Formula; Space group; Theory; L*; CIELAB a* (+ red, − green); b*; C* (CIELAB color)
Fe6CoAl; P4/mmm; r2SCAN; 79; -1; 2; 2
CaPd2Sb; R-3m; r2SCAN; 75; 1; 23; 23
Au3Sn4; C2/m; r2SCAN; 89; 1; 1; 1
La2MgAu3Ge4; P-4m2; r2SCAN; 77; 0.00; 0.00; 1
Hf2TaTe6; C2/m; r2SCAN+rVV10; 60; 14; 1; 14
VCr4Mn5; P4/mmm; r2SCAN; 70; 2; -1; 2
Ba4CuZn; P4/mmm; r2SCAN+rVV10; 74; 2; 5; 6
ZrIr3; P63/mmc; r2SCAN; 79; 3; 1; 3